Computed values

formula	system	theory	remark	Bader charge of the hydrogen atom [e]
H_O (one H on an O site) in amorphous In-Al-Zn oxide with In:Al:Zn = 3:1:2	charge state 0, H bonded to two In atoms (1.80 and 2.17 Å), closest O 2.63 Å away from H	DFT (r2SCAN)	a learned potential made the glass	-0.44
an O vacancy holding one H in amorphous In-Ga-Mg oxide (In:Ga:Mg = 1:1:1)	charge 0, with H bonded to In at 1.88 Å, In at 2.14 Å, In at 2.24 Å, and 2.76 Å from the nearest O	DFT (r2SCAN)	a learned potential made the glass	-0.44